First-principles data

Compound  Symmetry  Method  Remark  Result
Y2ZrIr  Pnma  DFT-r2SCAN  the magnetic order is undecided  maximum local moment m_max 0.06 μ_B; magnetization 0.03 T; absolute spin polarisation at the Fermi level 8 %
KBaFeWO5F  C2  r²SCAN+U  -  maximum local moment m_max 3.43 μ_B; magnetization 0.00 T; energy by which FM order is favored over the best competing order -5 meV per magnetic atom
Fe3Ge2O8  Pnnm  r²SCAN+U  -  maximum local moment m_max 3.99 μ_B; magnetization 0.00 T; energy by which FM order is favored over the best competing order -68 meV per magnetic atom
VO  P-6m2  r²SCAN+U  -  maximum local moment m_max 1.93 μ_B; magnetization 0.00 T; energy by which FM order is favored over the best competing order -563 meV per magnetic atom